At the GGA-PBE level, a neutral O self-interstitial in Cu₂O (cuprous oxide) (Pn-3m, no. 224) (24-atom supercell) (remark: doubtful: the moment doesn't fit the electron count, so bands are partly filled on this k-mesh) shows a total spin moment per cell of 1.741 μB and a largest on-site spin moment of 0.269 μB.
At the DFT-LDA level, Ge substituting for P (site 3 of 3) in Ga4Al2P3As3 (P3m1) (1 in 9) (remark: doubtful) shows a total spin moment per cell of 0.004 μB and a largest on-site spin moment of 0.000 μB.
At the GGA-PBEsol level, Mn substituting for Ni in NiCu2 (Fm-3m) (1 in 8) (remark: doubtful: the moment doesn't fit the electron count, so bands are partly filled on this k-mesh) shows a total spin moment per cell of 3.904 μB and a largest on-site spin moment of 3.599 μB.
At the DFT-LDA level, Ga substituting for Ge in SnGeSiN4 (Imma) (1 in 4) (remark: doubtful: the moment doesn't fit the electron count, so bands are partly filled on this k-mesh) shows a total spin moment per cell of 0.589 μB and a largest on-site spin moment of 0.099 μB.